DFT results

| crystal | symmetry | method | atomic volume [Å³/atom] |
|---|---|---|---|
| rhombohedral BiCsSSe | R3m | MACE-MPA-0 (machine-learned potential) | 33 |
| tetragonal IrNiO6Sr2 | I4/m | DFT (r2SCAN) | 12 |
| monoclinic BrNaO2 | P21/c | DFT-PBEsol | 17 |
| Sc3As2Se | C2/c | PET-OMat-S (machine-learned potential) | 21 |
| tetragonal AsNiO4 | I41md | DFT-PBEsol | 9 |
| monoclinic CrNb2TaW4 | C2/m | DFT-PBEsol | 16 |
| monoclinic CoMgZn12 | C2/m | SevenNet-l3i5 (machine-learned potential) | 15 |
| Ti2Se3 | P21/m | PET-OMat-S (machine-learned potential) | 21 |
| monoclinic iridium dinitride | P21/c | SevenNet-l3i5 (machine-learned potential) | 9 |
| cubic Ru2SiTi | Fm-3m | rev-vdW-DF2 | 13 |
| tetragonal BaCu2P2 | P4/nmm | DFT (r2SCAN) | 18 |
| monoclinic KPbRb3SnZn2 | Pm | DFT-PBEsol | 38 |